DFT results

We ran transition-state theory on optB88-vdW//r2SCAN+rVV10 on HfI4 adsorbed on a full inhibitor layer of 3-hexyne (bound by hexyne → C6H9* + ½ H2; 3.4 per nm²), less one molecule per cell, on W(110) (clean surface) (lateral cell area 1.48 nm², under 10 Pa of gas) (remark: not checked against measurements; with estimated vibrations) and found that its log₁₀ of the equilibrium fractional surface coverage of the undissociated molecule at 250 °C, reactions excluded is -6.3.
When MoO2Cl2 adsorbed on a full inhibitor layer of methanesulfonic acid (bound by MeSO3H + OH* → CH3SO3* + H2O; 3.6 per nm²) on amorphous Al2O3 with 7.2 OH per nm² (1.11 nm² cell, gas at 10 Pa) is calculated with transition-state theory on rev-vdW-DF2//r2SCAN+rVV10 (remark: not checked against measurements; one patch of a glass that a learned potential made; the slab has a lower form; with estimated vibrations), the log₁₀ of the equilibrium fractional surface coverage of the undissociated molecule at 400 °C, reactions excluded is -9.1.